First-principles data

crystal  case  theory  remark  number of contacts per unit area between film O and electrode Al atoms [per nm²]  minimum O(film)–Al(electrode) interatomic distance d_min [angstrom]  mean interfacial bond length between film O and electrode Al [angstrom]  number of contacts per unit area between film Ti and electrode Al atoms [per nm²]  minimum Ti(film)–Al(electrode) interatomic distance d_min [angstrom]  mean interfacial bond length between film Ti and electrode Al [angstrom]
metal-ferroelectric-metal stack of (001)-oriented P4mm PbTiO₃ and Al(001) electrodes at zero bias  16 cation planes thick, ending in TiO2 below and PbO above, fcc Al strained to fit the film, abrupt single-domain model, polarized toward the top interface, at the interface that the polarization points away from  r²SCAN+rVV10  not checked against measurements  13.3  1.84  1.84  26.6  3.00  3.00